Computed values

[GAM] SnTiS4 in Pnc2, No. 30, indium on the tin site (In_Sn), substituted fraction x = 1/4 (remark: doubtful: it includes the strain energy of another functional's geometry): substitutional energy = 0.32 eV
[AM05] GaCs3P2 in P21/c, No. 14, silicon on the gallium site (Si_Ga) (site 1 of 2), substituted fraction x = 1/8 (remark: doubtful: it includes the strain energy of another functional's geometry): substitutional energy = 0.42 eV
[r2SCAN] W2MoAl in P42/mmc, Zn substituting for Al, 1 in 8: substitutional energy = 1.00 eV
[HSE06] TiW2HfSi4 in Pm, No. 6, antimony on the silicon site (Sb_Si) (site 1 of 4), substituted fraction x = 1/16: substitutional energy = 2.39 eV
[vdW-DF] La3Ir8In in R3m, Sn substituting for In, 1 in 4 (remark: doubtful: it includes the strain energy of another functional's geometry): substitutional energy = 0.26 eV
[HSE06] Zn2HgCdTe4 in Cm, No. 8, gallium on the mercury site (Ga_Hg), substituted fraction x = 1/4: substitutional energy = 0.60 eV
[HSE06] Pb3Ca5 in P63/mcm, No. 193, gallium on the lead site (Ga_Pb), substituted fraction x = 1/12: substitutional energy = 0.53 eV
[PET-MAD-S 1.6 (machine-learned potential)] TaTi3C2N2 in R-3m, No. 166, vanadium on the tantalum site, substituted fraction x = 1/4: substitutional energy = 0.31 eV
[HSE06] SnSiTe3 in P-1, In substituting for Sn, 1 in 6 (remark: doubtful: it includes the strain energy of another functional's geometry): substitutional energy = 0.17 eV
[r2SCAN+rVV10] YPd8Ga4 in C2/m, Sn substituting for Ga, 1 in 8 (remark: doubtful: it includes the strain energy of another functional's geometry): substitutional energy = 0.72 eV
[r2SCAN] HfPd3 in Pm-3m, Ti substituting for Hf, 1 in 8 (remark: doubtful: the run may have ended in a false, metastable or unconverged electronic or spin state): substitutional energy = 0.76 eV
[r2SCAN] Zn3CdMg2Te6 in P1, No. 1, indium on the magnesium site (In_Mg) (site 2 of 2), substituted fraction x = 1/4: substitutional energy = 2.04 eV